Simulation summary

Compound & Space group & Case & Theory & Remark & Result \\
\hline
Pb$_{2}$Hg$_{2}$SeTe$_{3}$ & R$\bar{3}$m & - & DFT-HSE06 & doubtful: it includes the strain energy of another functional's geometry & E$_{f}$ -0.2 eV atom⁻¹ \\
Sr3In2O6 & I4/mmm & +1.5% biaxial strain in the (001) plane, other dimensions held & DFT-PBEsol & - & m$_{e}$* 0.28 mₑ \\
Sr$_{3}$Sc$_{2}$O$_{6}$ & I4/mmm & +4.5% shear strain between [100] and [001] & DFT-r2SCAN & - & hole eff. mass (directional harmonic avg.) 1.302 mₑ; ΔE vs. the undeformed cell 4.729 meV/atom; shearing stress 2.232 GPa \\
Mn$_{5}$Pd & P$\bar{3}$m1 & on the lattice of Co5Pd & DFT-PBEsol & doubtful & net magnetic moment μ 0.2 μB per atom \\
TaWS$_{2}$Se$_{2}$ & Pm & - & r2SCAN+D3(BJ) & - & N(E) within ~0.4 eV of E$_{F}$ 0.310 states/eV per atom \\
FeRu$_{3}$ & I4/mmm & - & PBEsol+DMFT & not the ground state & largest local d moment surviving at long times in the paramagnet 1.187 μB; largest instantaneous d-shell magnetic moment 2.188 μB; mass enhancement m*/m 1.817 \\
SnSb$_{2}$O$_{6}$ & P$\bar{3}$1m & - & DFT-PBEsol & - & lowest zone-center optical phonon frequency (negative if imaginary) 79.25 1/cm; average ε$_{∞}$ 5.338; long-wavelength refractive index n$_{∞}$ averaged over polarisation directions 2.310 \\
D022 TiAl3 & I4/mmm & - & PBEsol+DMFT & - & largest local d moment surviving at long times in the paramagnet 0.160 μB; largest instantaneous d-shell magnetic moment 1.669 μB; mass enhancement m*/m 1.139 \\
Au$_{6}$Cu$_{5}$ & Immm & - & MACE-MPA-0 (machine-learned potential) & - & bulk modulus K 118 GPa \\
cerium copper silicide (CeCu2Si2) & I4/mmm & at 8 GPa & DFT-r2SCAN & - & change in cell volume -5.527 % \\
Na4IrS4 & C2/m & - & DFT-PBEsol & not the ground state & E$_{f}$ -0.6 eV atom⁻¹ \\
YTi$_{2}$Al$_{4}$ & I4/mmm & - & MACE-MPA-0 (machine-learned potential) & - & lowest zone-center optical phonon frequency (negative if imaginary) 111.4 1/cm \\
indium oxide & C2/m & -1.5% biaxial strain in the (001) plane & MACE-MPA-0 (machine-learned potential) & - & ΔE vs. the undeformed cell 4.645 meV/atom; average in-plane normal stress (+ tensile, − compressive) -4.013 GPa \\
Hg$_{2}$Zn$_{6}$S$_{7}$Se & P3m1 & - & DFT-PBEsol & - & m$_{e}$* 0.11 mₑ \\
Li$_{9}$Mg$_{2}$ZnO$_{3}$ & P$\bar{3}$m1 & - & DFT-PBEsol & - & lowest zone-center optical phonon frequency (negative if imaginary) 69.15 1/cm \\
NaMg$_{2}$InSe$_{4}$ & Aem2 & - & r2SCANh & doubtful: it includes the strain energy of another functional's geometry & energy difference ΔE with respect to the I$\bar{4}$2m ordered configuration 23.14 meV/atom \\